{"formula": "4H-SiC", "sg": "P6_3mc", "case": "substitutional boron on the silicon site next to substitutional aluminum on the silicon site, 4H polytype, charge 0, on the Si site with 4 C at 1.88 to 1.89 Å and the Si site with 4 C at 1.89 to 1.90 Å, atom: C with 1 B at 1.60 Å, 2 Si at 1.88 Å and 1 Al at 2.05 Å, 1.6 Å from the defect", "xc": "r²SCAN ΔSCF", "remark": "such values missed their lab check; less sure, as charge may have moved towards the hole", "C 1s core-level shift relative to the same site in the perfect crystal [eV]": -0.48, "ΔEB(C 1s) relative to the perfect-crystal C site average [eV]": -0.50, "final-state contribution to the C 1s core-level shift relative to the same site in the perfect crystal [eV]": -0.43}
{"formula": "amorphous In-Ga-O with In:Ga = 1:5", "case": "O atom (bonded to 3 Ga at 1.88 to 1.96 Å), undefected host, quenched structure no. 8", "xc": "DFT-r2SCAN", "remark": "such values missed their lab check; a learned potential made the glass", "¹⁷O C_Q [MHz]": 4.82, "asymmetry parameter η of the electric field gradient tensor": 0.31}
{"formula": "rutile SnO2", "case": "substitutional cobalt on the tin site, charge +1, spin 1, about C2v symmetry, nucleus: Co with 6 O at 1.81 to 1.99 Å, part of the defect and with the most spin", "xc": "PBEsol on HSE06 geometries", "remark": "the ground state is unsure; another electronic state than HSE06's; not a gapped ground state in this method", "Voronoi spin population of the atom [electrons]": 1.018}
{"formula": "(100) surface of Si0.5Ge0.5 in the 2×1 reconstruction with one H at each end of every dimer", "case": "etch step (*Ge)(*Si)(*SiH)GeF + HF(g) → (*Ge)(*Si)GeF2 + *SiH2 (HF breaking the Ge-Si dimer bond), Ge site, starting neighbours F 1.77 Å, Si 2.40 Å, Si 2.46 Å, Ge 2.44 Å, the 2.46 Å bond breaks, 1.22 nm² surface cell", "xc": "rev-vdW-DF2//r²SCAN+rVV10", "remark": "r2SCAN+rVV10 missed its lab check on barriers; one random arrangement of the alloy", "activation barrier relative to the adsorbed reactants [eV]": 1.50, "ΔE‡ measured from the separated reactants [eV]": 0.97, "reverse barrier height [eV]": 1.66}
{"formula": "amorphous In-Ga-O with In:Ga = 2:1", "case": "Ga atom (bonded to 5 O at 1.86 to 2.08 Å) (the lower in coupling of 2 such), undefected host, quenched structure no. 4", "xc": "DFT-r2SCAN", "remark": "such values missed their lab check; a learned potential made the glass", "⁷¹Ga QCC (C_Q) [MHz]": -25.1, "asymmetry parameter η of the electric field gradient tensor": 0.63}
{"formula": "cubic Y2O3", "sg": "Ia-3", "case": "Cu on Y's site, on the Y site with 6 O neighbours at a mean 2.28 Å, net spin 2 μB at charge +2 and 1 μB at charge +1", "xc": "DFT-r2SCAN", "remark": "the same atoms are lower as another defect; the spin is unsure; one charge would lose its carrier to a band; the host itself traps this carrier about as well; this method missed its lab check", "trap level Et − Ev (+2/+1) [eV]": -0.23, "trap depth Ec − Et (+2/+1) [eV]": 4.91}
{"formula": "Sc at the coincidence interface of Cu(111) with bcc Ta(110)", "case": "solute replaces Cu, solute–interface distance 3.1 Å, concentration 1 atom per 0.78 nm², surface meshes matched 14:10, azimuthal rotation 10.2°, epitaxial strains in Ta of 3.1% and -2.7%", "xc": "DFT-r2SCAN", "remark": "not checked against measurements; an idealized interface, with no sites tried inside the Ta", "segregation energy ΔE_seg from a bulk Cu substitutional site (negative if bound) [eV]": -0.29}
{"formula": "reaction MoO2(acac)2* → MoO2(acac)* + acac* on Mo(321) precovered with 1.2 acac per nm²", "case": "1.67 nm² cell, acac: acetylacetonate", "xc": "harmonic transition-state theory on r²SCAN+rVV10//rev-vdW-DF2", "remark": "the same calculation in rev-vdW-DF2 missed its lab check on clean surfaces' barriers; the barrier may be far too high, as the path may not begin at the reactant's lowest pose; DFT didn't follow the whole path; may be too fast, as any rise to the separated fragments isn't counted", "log10 of the rate constant of the forward reaction in s⁻¹ at 200 °C": 1.5, "log10 of the rate constant of the forward reaction in s⁻¹ at 300 °C": 3.5, "log10 of the rate constant of the forward reaction in s⁻¹ at 400 °C": 4.8, "decadic logarithm of the reactive sticking coefficient at 300 °C in the absence of blocking by the layer": 0.0}